First-principles data

* Sr2BN2Cl (#62), positive charge carriers (holes): HSE06 with spin–orbit coupling thermopower S with 1e+18 carriers/cm³ at 900 K 800 uV/K, thermopower S with 1e+19 carriers/cm³ at 900 K 601 uV/K, thermopower S with 1e+20 carriers/cm³ at 900 K 403 uV/K, thermopower S with 1e+21 carriers/cm³ at 900 K 206 uV/K
* AlAgSiS4 (#82), positive charge carriers (holes): r2SCAN with spin–orbit coupling thermopower S with 1e+18 carriers/cm³ at 900 K 815 uV/K, thermopower S with 1e+19 carriers/cm³ at 900 K 616 uV/K, thermopower S with 1e+20 carriers/cm³ at 900 K 418 uV/K, thermopower S with 1e+21 carriers/cm³ at 900 K 218 uV/K
* Li3BS3 (Pnma), holes: HSE06 with spin–orbit coupling thermopower S with 1e+18 carriers/cm³ at 900 K 778 uV/K, thermopower S with 1e+19 carriers/cm³ at 900 K 580 uV/K, thermopower S with 1e+20 carriers/cm³ at 900 K 382 uV/K, thermopower S with 1e+21 carriers/cm³ at 900 K 187 uV/K
* Sc4SeS5 (#12), electron transport: HSE06 with spin–orbit coupling thermopower S with 1e+18 carriers/cm³ at 900 K -522 uV/K, thermopower S with 1e+19 carriers/cm³ at 900 K -381 uV/K, thermopower S with 1e+20 carriers/cm³ at 900 K -185 uV/K
* AlInCaF6 (#149), electron transport: HSE06 with spin–orbit coupling thermopower S with 1e+18 carriers/cm³ at 900 K -722 uV/K, thermopower S with 1e+19 carriers/cm³ at 900 K -524 uV/K, thermopower S with 1e+20 carriers/cm³ at 900 K -327 uV/K, thermopower S with 1e+21 carriers/cm³ at 900 K -142 uV/K
* thallium tetrafluoroaluminate (#140), positive charge carriers (holes): HSE06 with spin–orbit coupling thermopower S with 1e+18 carriers/cm³ at 900 K 810 uV/K, thermopower S with 1e+19 carriers/cm³ at 900 K 612 uV/K, thermopower S with 1e+20 carriers/cm³ at 900 K 414 uV/K, thermopower S with 1e+21 carriers/cm³ at 900 K 215 uV/K
* NH4BAsO4F (#9), electron transport: HSE06 with spin–orbit coupling thermopower S with 1e+18 carriers/cm³ at 900 K -578 uV/K, thermopower S with 1e+19 carriers/cm³ at 900 K -381 uV/K, thermopower S with 1e+20 carriers/cm³ at 900 K -192 uV/K, thermopower S with 1e+21 carriers/cm³ at 900 K -57 uV/K
* MgY2BaO5 (#71), positive charge carriers (holes): r2SCAN with spin–orbit coupling thermopower S with 1e+18 carriers/cm³ at 900 K 852 uV/K, thermopower S with 1e+19 carriers/cm³ at 900 K 654 uV/K, thermopower S with 1e+20 carriers/cm³ at 900 K 456 uV/K, thermopower S with 1e+21 carriers/cm³ at 900 K 258 uV/K
* Mg3(BO3)(OH)3 (P63/m), electrons: r2SCAN with spin–orbit coupling thermopower S with 1e+18 carriers/cm³ at 900 K -609 uV/K, thermopower S with 1e+19 carriers/cm³ at 900 K -412 uV/K, thermopower S with 1e+20 carriers/cm³ at 900 K -221 uV/K, thermopower S with 1e+21 carriers/cm³ at 900 K -66 uV/K
* AuBaSb (#194), positive charge carriers (holes): r2SCAN with spin–orbit coupling (remark: The undoped crystal's own electrons and holes change the coefficient by 10 μV/K or more up to 10²⁰ per cm³ at 300 K, up to 10²⁰ at 600 K and up to 10²⁰ at 900 K, and the second set's often at heavier doping and lower temperature too. Those values, of which some even have their sign reversed, hang on the overlap, and on giving electrons and holes the same relaxation time. r2SCAN can close a real gap) thermopower S with 1e+18 carriers/cm³ at 900 K -20 uV/K, thermopower S with 1e+19 carriers/cm³ at 900 K -16 uV/K, thermopower S with 1e+20 carriers/cm³ at 900 K 17 uV/K, thermopower S with 1e+21 carriers/cm³ at 900 K 56 uV/K
* Cd4MgS5 (#82), electron transport: r2SCAN with spin–orbit coupling thermopower S with 1e+18 carriers/cm³ at 900 K -433 uV/K, thermopower S with 1e+19 carriers/cm³ at 900 K -241 uV/K, thermopower S with 1e+20 carriers/cm³ at 900 K -90 uV/K
* Ca6HfS8 (Fm-3m), holes: HSE06 with spin–orbit coupling thermopower S with 1e+18 carriers/cm³ at 900 K 732 uV/K, thermopower S with 1e+19 carriers/cm³ at 900 K 534 uV/K, thermopower S with 1e+20 carriers/cm³ at 900 K 338 uV/K, thermopower S with 1e+21 carriers/cm³ at 900 K 158 uV/K